Calculations on Ag interstitial in carbon-doped oxide (SiCOH) with CH3:Si = 2:3 (charge +1, Fermi level at the gap centre, ⟨lowest-energy site⟩ averaged over the simulation cells) with r²SCAN+rVV10 on r²SCAN geometries (remark: not checked against measurements; the glass is a bond-switching model) yield a formation energy in the Ag-rich limit (bulk Ag reference) of 1.94 eV and a solution energy relative to a free Ag atom of -1.23 eV.
With r2SCAN meta-GGA, we obtain for an extra Mg atom in amorphous Nb2O5 (charge +2, Fermi level at mid-gap, mean over cells' lowest sites) (remark: not checked against measurements; a learned potential made the glass; the glass settled further in some cells) a formation energy in the Mg-rich limit (bulk Mg reference) of -5.55 eV and a solution energy relative to a free Mg atom of -7.26 eV.
With RPBE on r²SCAN geometries, we obtain for W_Ru in RuSi (space group Pm3̄m) (rich limits from the elemental reference phases or the onset of spontaneous vacancy formation, neglecting secondary compound phases) (remark: not checked against measurements; may not be converged with the cell's size) a solution energy of W under Ru-rich conditions, relative to bulk W of 0.68 eV and a solution energy of W under Si-rich conditions, relative to bulk W of 0.21 eV.
With r²SCAN+rVV10, we obtain for one Ar atom in amorphous SnO2 (at one cell's lowest site, centred 1.42 Å from the nearest atom of the undisturbed glass, closest contact Ar to O 2.47 Å) (remark: not checked against measurements; a learned potential made the glass; bonds of the glass change) an insertion energy (from the gas phase, negative when bound) of 1.86 eV and a ΔZPE of dissolution of 0.04 eV.
With optB86b-vdW on r²SCAN geometries, we obtain for Sn_Au in Al₂Au (space group Fm3̄m) (rich limits from the elemental reference phases or the onset of spontaneous vacancy formation, neglecting secondary compound phases) (remark: not checked against measurements) a solution energy of Sn under Au-rich conditions, relative to bulk Sn of 2.12 eV and a solution energy of Sn under Al-rich conditions, relative to bulk Sn of 0.80 eV.
Calculations on Ca on Zr's site in ZrSi2 (space group Cmcm) (rich limits set by the pure elements or spontaneous vacancies, ignoring other compounds) with r2SCAN meta-GGA (remark: not checked against measurements) yield a solution energy of Ca under Zr-rich conditions, relative to bulk Ca of 1.33 eV and a solution energy of Ca under Si-rich conditions, relative to bulk Ca of -0.26 eV.
With r2SCAN meta-GGA, we obtain for La_Ti in TiN (space group Fm3̄m) (remark: not checked against measurements) a dissolution energy of La with elemental bulk La and Ti as reference states of 5.00 eV.
Calculations on Cd_Nb in NbC (space group Fm3̄m) with r2SCAN meta-GGA (remark: not checked against measurements) yield a dissolution energy of Cd with elemental bulk Cd and Nb as reference states of 5.29 eV.
With RPBE on r²SCAN geometries, we obtain for Ta interstitial in a-Mo₂C (starting positions at the largest voids, after relaxation, mean over sites) (remark: not checked against measurements; a learned potential made the glass) a formation energy in the Ta-rich limit (bulk Ta reference) of 0.83 eV.
With PBEsol on r²SCAN geometries, we obtain for In_N in HfN (space group Fm3̄m) (rich limits from the elemental reference phases or the onset of spontaneous vacancy formation, neglecting secondary compound phases) (remark: not checked against measurements) a solution energy of In under Hf-rich conditions, relative to bulk In of 7.63 eV and a solution energy of In under N-rich conditions, relative to bulk In of 9.53 eV.
With RPBE on rescaled r²SCAN geometries, we obtain for oxygen trapped by the carbon vacancy in ZrC (space group Fm3̄m) (O uptake from H₂O with H₂ evolution, at a site bordered by 6 Zr, counting the cost of creating the vacancy by moving one C to its elemental phase) (remark: not checked against measurements) an energy of solution ΔE_sol (ZPE not included) of -1.61 eV and a solution energy including r2SCAN zero-point energy of -1.84 eV.
Calculations on interstitial Y in Ta4N5 (space group I4/m) with RPBE on r²SCAN geometries (remark: not checked against measurements) yield an Y defect formation energy (reference: elemental bulk Y) of 0.36 eV.
Calculations on interstitial Ta in HfB2 (space group P6/mmm) with optB86b-vdW on r²SCAN geometries (remark: not checked against measurements; may not be converged with the cell's size; it pushes an atom of B off its site) yield a Ta defect formation energy (reference: elemental bulk Ta) of 14.24 eV.
Calculations on K_Al in AlNi (space group Pm3̄m) with optB86b-vdW on r²SCAN geometries (remark: not checked against measurements) yield a dissolution energy of K with elemental bulk K and Al as reference states of 5.69 eV.
Calculations on Mgᵢ in Ta₄N₃ (space group I4/mmm) (vacancy-ordered B1 superstructure) with PBEsol on r²SCAN geometries (remark: not checked against measurements) yield a Mg defect formation energy (reference: elemental bulk Mg) of 7.83 eV.
With RPBE on rescaled r²SCAN geometries, we obtain for Brᵢ in AlRu (space group Pm3̄m) (lowest-energy site, Br coordinated by 2 Al and 4 Ru, host Al atoms pushed off their lattice sites, referenced to Br₂ gas) (remark: not checked against measurements; the small cell strains the interstitial, raising its energy) an energy of solution ΔE_sol (ZPE not included) of 6.97 eV and a solution energy including r2SCAN zero-point energy of 7.01 eV.